[r2SCAN+rVV10] clean Ru(0001), reaction [C5H6O2]H* + RuCpEt(CO)2 → [C5H6O2]Ru(C5H5)(CO)2* + C2H6 (RuCpEt(CO)2 = dicarbonyl(cyclopentadienyl)(ethyl)ruthenium) at a full inhibitor layer of acetylacetone (enol) (bound by Hacac → C5H7O2* + ½ H2; 2.5 per nm²), A = 1.57 nm² per cell: d(H–C) of the reacting pair at the TS = 1.40 angstrom, d(Ru–O) of the reacting pair at the TS = 3.44 angstrom, d(O–H) of the reacting pair at the TS = 1.37 angstrom, d(Ru–C) of the reacting pair at the TS = 2.43 angstrom
[r2SCAN+rVV10] H2S over fluorinated m-HfO2(001) (7.6 F_br per nm²), coverage 0.95 × 10¹⁴ cm⁻², molecular state (remark: one of several forms of this termination; the surface is metastable, as it has a lower form): surface deformation energy = 0.19 eV, distortion energy of the adsorbate, E_dist,ads = 0.01 eV, interaction energy of the deformed adsorbate and surface = -1.13 eV, change in nonlocal dispersion energy on adsorption = -0.20 eV, ΔE_ZPE on adsorption = 0.09 eV, largest harmonic wavenumber of the adsorbed species = 2678 1/cm
[PBEsol + Landauer transport] the Σ3 (55-1)/(117)[1-10] asymmetric tilt grain boundary in rock-salt TaC (remark: the same calculation in r2SCAN missed its lab check on pure metals' clean boundaries; a lower structure may exist): resistance-area product = 1.70 fΩ m², R̄ (incident from (55-1) grain) = 65.5 %, R̄ (incident from (117) grain) = 62.0 %, Landauer–Büttiker conductance per unit area = 0.3751 ×10¹⁵ S/m²
[HSE06 ΔSCF] SiO2 on polar 4H-SiC surfaces, O atom (bonded to 2 Si at 1.58 to 1.75 Å with an angle of 155°; 2.3 Å from the defect's centre; 1.6 Å into the amorphous SiO2 from the interface at the C face (000-1) of 4H-SiC) at interstitial H (charge -1; 1.7 Å into the amorphous SiO2 from the interface at the C face (000-1) of 4H-SiC) in a stack (remark: atoms' shifts narrowly missed their lab check; one small model of the interface; atoms move off their sites): ΔBE(O 1s) vs. the interior mean of defect-free amorphous SiO2 = -2.19 eV
[rev-vdW-DF2] NH adsorbed on Co/Si-terminated CoSi(100): d_min(N–Si), adsorbate N to surface Si = 1.80 angstrom, d_min(N–Co), adsorbate N to surface Co = 1.96 angstrom, nitrogen–hydrogen bond length in the adsorbate = 1.02 angstrom
[transition-state theory on HSE06-D3(BJ)//r2SCAN+rVV10] β-Si3N4(0001) surface with OH and NH densities of 6.0 and 6.0 nm⁻², respectively, reaction C4H12NSi* + H2 → C4H13NSi + H* at a full inhibitor layer of bis(dimethylamino)dimethylsilane (bound by SiMe2(NMe2)2 + H* → SiC4H12N* + C2H7N; 2.0 per nm²), cell footprint 1.50 nm², gas pressure set to 10 Pa (remark: r2SCAN+rVV10 missed its lab check on layers' densities and losses; the slab has a lower form): log10 of the site-normalized net reaction rate in s⁻¹ at 150 °C, with competing channels neglected = -27.9, log10 of the site-normalized net reaction rate in s⁻¹ at 250 °C, with competing channels neglected = -22.0, log10 of the site-normalized net reaction rate in s⁻¹ at 350 °C, with competing channels neglected = -18.0, log10 of the site-normalized net reaction rate in s⁻¹ at 450 °C, with competing channels neglected = -15.1
[rev-vdW-DF2] surface reaction CH3N(CH)CCH_ads → CH3NCCH_ads + CH_ads at the Al/Co-terminated (110) surface of CoAl (remark: not checked against measurements): energy of reaction with all species adsorbed separately = -0.14 eV
[optB88-vdW//rev-vdW-DF2] AlH2F(ads) on Mo(110) (remark: the same calculation in rev-vdW-DF2 missed its lab check; some starts fell apart, so it may be short-lived): adsorption energy ΔE_ads (exothermic negative) = -2.91 eV, formation energy w.r.t. Al(s) + HF(g) + H2(g) = -3.58 eV
[scalar-relativistic r2SCAN] neutral Sc atom interacting with a neutral Bi atom in vacuum, lowest state identified, spin-unrestricted SCF: number of spin-up minus spin-down electrons with the atoms 0.7 Å apart = 2, number of spin-up minus spin-down electrons with the atoms 0.8 Å apart = 2, number of spin-up minus spin-down electrons with the atoms 0.9 Å apart = 2, number of spin-up minus spin-down electrons with the atoms 1 Å apart = 2, number of spin-up minus spin-down electrons with the atoms 1.1 Å apart = 2, number of spin-up minus spin-down electrons with the atoms 1.2 Å apart = 2
[HSE06 on r2SCAN+rVV10 geometries] free-standing (112) slab of tetragonal (P42/nmc) ZrO2 with 6 cation layers, indices in the a, b, c = 3.6, 3.6, 5.2 Å setting, adsorbate-free, no symmetry breaking allowed (remark: not checked against measurements): bulk energy difference ΔE, parent phase minus monoclinic (P21/c) phase = 95.3 meV per cation
[r2SCAN+rVV10//rev-vdW-DF2] reaction 3 RuSi(s) + Ru(acac)3(g) → 3 SiO2(s) + 4 Ru(s) + 39/4 C(s) + 21/4 CH4(g), acac: acetylacetonate (remark: this method missed its lab check, putting depositions too far uphill): reaction energy (electronic) = -16.21 eV, ΔG_rxn (200 °C, each gas at 1 bar) = -18.27 eV, ΔG_rxn (300 °C, each gas at 1 bar) = -18.63 eV, ΔG_rxn (400 °C, each gas at 1 bar) = -18.97 eV
[rev-vdW-DF2//r2SCAN+rVV10] amorphous SiO2 with 4.1×10¹⁴ OH/cm², reaction O-H* + Hf(OiPr)4 → O-Hf(OiPr)3* + iPrOH (Hf(OiPr)4 = tetraisopropoxohafnium) at a full inhibitor layer of acetic acid (bound by AcOH + OH* → C2H3O2* + H2O; 3.4 per nm²), less one molecule per cell,, A = 1.45 nm² per cell (remark: not checked against measurements; one patch of a glass that a learned potential made; the separated products may be too high; the slab has a lower form): ΔE_rxn (separated reactants → separated products) = -0.77 eV
[rev-vdW-DF2//r2SCAN+rVV10] bare Co(0001), reaction HfCp(NMe2)3 → Hf(NMe2)3* + C5H5* (HfCp(NMe2)3 = (cyclopentadienyl)tris(dimethylamido)hafnium), 0.84 nm² cell (remark: r2SCAN+rVV10 missed its lab check on barriers; crowded by its periodic images; from a constrained structure, not a true saddle): activation barrier relative to the adsorbed state = 0.61 eV
[HSE06] GaInO4Zn [P2/m], defect pair of a missing Zn atom and a Ga-on-Zn antisite, Ga and Zn ordered in rows, charge 0, spin 1/2, about Cs symmetry, nucleus: Ga with 5 O at 1.88 to 2.05 Å, part of the defect, 4.85 Å from the atom with the most spin (remark: this charge is never the stable one): ⁶⁹Ga nuclear quadrupole coupling eQV_zz/h = -9.79 MHz, EFG asymmetry parameter η = 0.56, site spin magnetisation (Voronoi-cell integration) = 0.000 electrons
[ωB97M-V//ωB97X-D3(BJ)] gaseous ZnFI, name: fluoroiodozinc: E(cation//cation) − E(cation//neutral) = -0.10 eV, energy change of the anion on relaxation from the neutral geometry = -0.83 eV
[r2SCAN+rVV10] SiH4 on alpha-Al2O3(0001) bearing 5.1 singly coordinated OH and 5.1 bridging OH per nm², coverage 0.73 × 10¹⁴ cm⁻², molecular state: sum of the net atomic Bader charges over the adsorbate = 0.01 e, adsorbate-induced shift of the vacuum level = 0.05 eV
[transition-state theory on CCSD(T)//PBE0-D3(BJ)] gas-phase reaction GaMe2(NHtBu) → GaMe2(NH2) + Me2C=CH2 (remark: not checked against measurements): log10 k_uni (s⁻¹) in the high-pressure limit at 200 °C = -19.4, log10 k_uni (s⁻¹) in the high-pressure limit at 300 °C = -13.7, log10 k_uni (s⁻¹) in the high-pressure limit at 400 °C = -9.6
[PBEsol] Sc,Nb-codoped polar orthorhombic HfO2 (Pca2₁) with 6.25% Sc and 6.25% Nb on the cation sites, zero stress, single Hf28Sc2Nb2O64 SQS cell, homogeneous polarization switching with polar and spacer layers interchanged (remark: not checked against measurements; another path to the same state is lower): barrier height for polarization switching = 81.9 meV per formula unit
[r2SCAN ΔSCF on r2SCAN+rVV10 geometries] (2×1)-reconstructed Si(100) surface with each dimer atom capped by one H, C atom (in C2H5; bonded to 2 H and C, and to Si of the surface) of reacted C2H4 (turned into C2H5 (with H from the slab, on Si)), adsorbed at an areal density of 0.85/nm² (remark: other products may be lower): EB(C 1s) (adsorbate-free surface E_vac = 0, calibrated to one experimental line) = 288.77 eV
[optB88-vdW//rev-vdW-DF2] reaction Ti(N(CH3)2)2Cl2* + H* → Ti(N(CH3)2)2Cl* + HCl* on Al-terminated γ-TiAl(110) (remark: this method puts whole depositions too far uphill): energy of reaction with all species adsorbed separately = 1.94 eV
[optB88-vdW//r2SCAN+rVV10] clean Cu(111), reaction [C8H17S]* + Hf(NMe2)4 → NMe2* + [C8H17S]Hf(NMe2)3 (Hf(NMe2)4 = tetrakis(dimethylamido)hafnium) at a full inhibitor layer of 1-octanethiol (bound by OctSH → C8H17S* + ½ H2; 6.1 per nm²), A = 1.48 nm² per cell (remark: not checked against measurements; a surface atom is drawn up, over an unknown barrier; an inhibitor lifts off the surface, over an unknown barrier; from a constrained structure, not a true saddle): transition-state level, with the zero of energy at the separated reactants = 3.09 eV, activation barrier relative to the adsorbed state = 3.81 eV
[harmonic transition-state theory on r2SCAN+rVV10//rev-vdW-DF2] the reaction CNCNC* → CNC* + CN* on Ni(111) (remark: the same calculation in rev-vdW-DF2 missed its lab check on barriers): 200 °C forward rate constant, log10(k/s⁻¹) = 6.9, 300 °C forward rate constant, log10(k/s⁻¹) = 8.1, 400 °C forward rate constant, log10(k/s⁻¹) = 8.9, log10 of the backward rate constant in site⁻¹ s⁻¹ at 300 °C and unit coverages = 4.9
[HSE06 on r2SCAN geometries] amorphous In-Ga-Zn oxide (In:Ga:Zn = 2:1:2), In atom (bonded to 5 O; 3.82 Å from the defect) at an O vacancy (charge 0; the missing O was bonded to 3 In and 1 Ga; nearest metals Ga at 1.8 Å, In at 2.0 Å, In at 2.4 Å, In at 2.5 Å and Ga at 3.5 Å) (remark: such values missed their lab check, which had only other elements; a learned potential made the glass): ¹¹⁵In nuclear quadrupole coupling constant (C_Q) = 206 MHz
[r2SCAN] CuAu-I ordered As2GaIn, interstitial Ni diffusion, an ordered alloy, path: the lowest for long-range travel, charge 0 (remark: a rival form or path lies close; not checked against measurements): pressure derivative of the migration barrier, dE_m/dP = -0.9 Å³, strain derivative of the migration barrier for biaxial strain in the (001) plane (tensile positive) = 9 meV/%, (∂Em/∂ε)_min over orientations, uniaxial stress along [100] in the tetragonal setting, tension positive = -5 meV/%, (∂Em/∂ε)_max over orientations, uniaxial stress along [100] in the tetragonal setting, tension positive = 14 meV/%